When O-site N near the a-Al2O3/a-InGa3Zn2O8 interface (0.7 Å from interface 1 in a-Al2O3, coordinated by 3 Al) is calculated with HSE (remark: one site in one model; includes a wider rearrangement of the stack; not converged with the cell's size; an unsure charge correction; this method missed its lab check), the transition level above valence band of amorphous Al2O3 (+4/+1) is 1.19 eV and the transition level below conduction band of amorphous Al2O3 (+4/+1) is 4.25 eV. When an O atom (bonded to 1 In and 2 Ga; 3.38 Å from the defect) at interstitial H (charge +1; as a hydroxyl; nearest metals Ga at 2.3 Å, Ga at 2.6 Å, In at 2.6 Å, In at 3.0 Å and Ga at 3.0 Å) in amorphous indium gallium zinc oxide with an atomic ratio of In:Ga:Zn = 2:3:1 is calculated with r²SCAN (remark: such values missed their lab check; a learned potential made the glass), the quadrupole coupling C_Q of ¹⁷O is 5.49 MHz and the field-gradient asymmetry η is 0.38. We ran r²SCAN on Hf on Ga's site in zinc-blende GaP [F-43m] (charge +1, atom: Ga with 4 P at 2.35 to 2.39 Å, 3.9 Å from the defect) and found that its Bader charge of Ga (ground state) is 0.80 e and its change in the Bader charge of Ga (from the perfect crystal) is 0.00 e. We ran r²SCAN on an O atom (bonded to 3 Ga; 2.88 Å from the defect) at an O vacancy holding one H (charge -1; as H on metal; the missing O was bonded to 3 Ga; nearest metals Ga at 1.4 Å, Ga at 1.9 Å, Ga at 2.0 Å, Ga at 3.2 Å and Ga at 3.5 Å) in indium gallium oxide (amorphous, 1 In per 5 Ga) (remark: such values missed their lab check; a learned potential made the glass; metals trap two of the electrons, and in HSE06 such forms are almost never as stable as charge +1) and found that its quadrupole coupling C_Q of ¹⁷O is 5.68 MHz and its field-gradient asymmetry η is 0.58. When the Ta-doped Σ9 (114)[1-10] symmetric tilt grain boundary in fcc Ir (solute in place of Ir, solute density per area 3.19 nm⁻²) is calculated with LAK + Landauer transport (remark: the same calculation in r2SCAN missed its lab check on pure metals' clean boundaries; a lower structure may exist; may not be converged), the specific resistance added to the clean boundary's is 0.173 fΩ m², the specific resistance is 0.743 fΩ m², the mean electron reflection probability is 60.0 % and the Landauer conductance per area is 0.8081 ×10¹⁵ S/m². When an O vacancy with added 2 F near the interface of amorphous La2O3 on amorphous SiO2 (0.5 Å into the amorphous La2O3 from interface 1) is calculated with HSE (remark: one site in one model; not checked against measurements), the binding energy (positive if bound) relative to 2 separate atoms of interstitial F 4.8 Å into the amorphous SiO2 (Fermi level at mid-gap of amorphous La2O3) is 5.23 eV and the binding energy (positive if bound) relative to 2 separate atoms of interstitial F 4.8 Å into the amorphous SiO2 (Fermi level at the CBM of amorphous La2O3) is 2.72 eV. We ran r2SCAN + T-matrix and Boltzmann transport on Mo on Si's site in 4H-SiC [P63mc] (4H polytype, quasi-cubic (k) Si site, charge +1, 1 unpaired electron, no free-carrier scattering, 1e20 defects/cm³, averaged over directions) (remark: this method missed its lab check on dopants that give free carriers; the defect's scattering is probably a little low; leaves out scattering by the defect's spin or reorientation; rough, as its electronic state depends on the k-points) and found that its lattice thermal conductivity at 300 K (free paths limited by boundaries to 20 nm) is 24.4 W/(m K), its lattice thermal conductivity at 300 K (free paths limited by boundaries to 100 nm) is 49.1 W/(m K) and its lattice thermal conductivity at 300 K (free paths limited by boundaries to 1000 nm) is 78.2 W/(m K). We ran r²SCAN on dissolved Be in PtAl2 [Fm-3m] (Δμ_i ≤ 0 and vacancy E_f ≥ 0 as the only bounds on the rich limits, no limits from other compounds) (remark: this method missed its lab check) and found that its equilibrium activation energy of diffusion by Al vacancies, from its most stable site (Pt-rich) is 1.95 eV and its equilibrium activation energy of diffusion by Al vacancies, from its most stable site (Al-rich) is 4.69 eV. When the etch step (*N)2(*NH)Si(OH) + HF(g) + NH3(g) → (*N)2(*NH)SiF + H2O(g) + NH3(g) (HF replacing OH, with NH3 as the proton's relay) on (0001)-oriented β-Si3N4 covered by OH and NH species at respective areal densities of 6.0 and 6.0 per nm² (in-plane cell area of 1.50 nm²) is calculated with r2SCAN+rVV10 (remark: this method missed its lab check on barriers; a higher saddle may lie on the way; a lower path may exist; a proton is already shared or passed in the adsorbed state; the saddle covers only a later part of the step; the surface is metastable, as it has a lower form), the activation barrier (from the adsorbed state) is 1.49 eV. When the complex formed by Ga-site Mg and Ga-site Al in GaN (charge 0, spin 1/2, about C1 symmetry, nucleus: Ga with 4 N at 1.91 to 1.96 Å, 1.91 Å from the atom with the most spin, the higher in isotropic coupling's size of 2 such) is calculated with HSE (remark: may not be the lowest state of this charge; not fully relaxed; the cell is far too small for this state), the quadrupole coupling eQVzz/h of ⁶⁹Ga is -10.0 MHz, the field-gradient asymmetry η is 0.04, the net spin on the atom (in its Voronoi cell) is -0.002 electrons, the net s spin on the atom (in its PAW sphere) is -0.002 electrons, the net p spin on the atom (in its PAW sphere) is -0.002 electrons and the net d spin on the atom (in its PAW sphere) is 0.003 electrons. When the transfer of one hydrogen atom from H2O* to the surface, leaving OH*, on Rh(111) initially covered with 1.9 EtCp groups/nm² (A = 1.57 nm²) is calculated with rev-vdW-DF2 (remark: not checked against measurements), the reaction energy (each species adsorbed separately) is -0.07 eV. We ran HSE06 on r2SCAN geometries on an In atom (bonded to 6 O at 2.11 to 2.27 Å) in indium gallium oxide (amorphous, 2 In per 1 Ga) (sample 7, generated by quenching, no defect introduced) (remark: such values missed their lab check, which had only other elements; a learned potential made the glass) and found that its quadrupole coupling C_Q of ¹¹⁵In is -146 MHz. When B-site Er in c-BAs is calculated with HSE (remark: not converged with the cell's size; 4f levels left out), the transition level above valence band (+1/0) is 0.53 eV and the transition level below conduction band (+1/0) is 1.30 eV. When O-site N near the a-Al2O3/a-InGaZnO4 interface (6.6 Å into the amorphous InGaZnO4 from interface 2, at a site bonded to 2 Ga + 1 In + 1 Zn, Fermi level at the VBM of amorphous InGaZnO4, against N2 molecules and O2 molecules) is calculated with r²SCAN (remark: one site in one model; includes a wider rearrangement of the stack; not converged with the cell's size; an unsure charge correction; not checked against measurements), the formation energy (charge +5) is -1.33 eV, the formation energy (charge +4) is -0.19 eV and the formation energy (charge +3) is 1.58 eV. When gaseous W(CO)4(py) (name: tetracarbonyl(pyridine)tungsten) is calculated with binary-encounter-Bethe (BEB) theory on G0W0 levels//ωB97X-D3(BJ) (remark: not checked against measurements), the electron-impact ionization rate coefficient (Maxwellian electrons, kT = 2 eV) is 2.1e-15 m³/s, the electron-impact ionization rate coefficient (Maxwellian electrons, kT = 3 eV) is 1.1e-14 m³/s, the electron-impact ionization rate coefficient (Maxwellian electrons, kT = 5 eV) is 5.2e-14 m³/s and the electron-impact ionization rate coefficient (Maxwellian electrons, kT = 10 eV) is 2.3e-13 m³/s. We ran RPBE on a 3-atom Nb cluster on clean TiSi2(001) in the C54 structure (most stable isomer identified, with any surface reaction) (remark: the same calculation in r2SCAN+rVV10 missed its lab check; may include a change of the surface itself; it reacts with the surface, and a lower structure may well be missing; the thin slab distorts; the surface is metastable, as it has a lower form) and found that its binding energy per atom against isolated adatoms (positive if bound) is -1.32 eV, its energy per atom relative to the bulk metal is -0.15 eV and its binding energy per atom against free atoms (positive if bound) is 6.53 eV.